First-principles data

reaction CHCHC* → C2H2* + C* on Si-terminated C54-TiSi2(111) / rev-vdW-DF2 (remark: not checked against measurements; the surface itself rearranges) / reaction energy (each species adsorbed separately) -0.04 eV
gas-phase dissociative ionization e⁻ + Mo(C4H6)(CO)2 → Mo(CO)2 + 1,3-C4H6⁺ + 2 e⁻, ligand: butadiene / r²SCAN-D4//ωB97X-D3(BJ) (remark: not checked against measurements; a ground state's spin is unsure) / thermochemical threshold energy at 0 K 11.62 eV
Cl-terminated Si(001)-(2×1) stepped surface whose SB step edges are rebonded, reaction SiH4(g) + Cl* → H* + SiH3Cl(g) (exchange with a surface group; the two bonds swap partners) at a surface Si atom that is rebonded to a step, 4.73 nm² cell / RPBE//r²SCAN+rVV10 (remark: not checked against measurements) / activation barrier (from the adsorbed state) 1.84 eV / transition-state energy (relative to the separated reactants) 2.08 eV / reverse barrier (from the adsorbed products) 1.38 eV / overall barrier (largest rise from any state to a later one, desorption included) 2.08 eV
fluorine–scandium neutral-atom pair in isolation, lowest electronic state found, head-on collision, by centre-of-mass energy / scalar-relativistic PBE0 (remark: not checked against measurements) / distance of closest approach (at 1000 eV) 0.376 Å / distance of closest approach (at 3000 eV) 0.2308 Å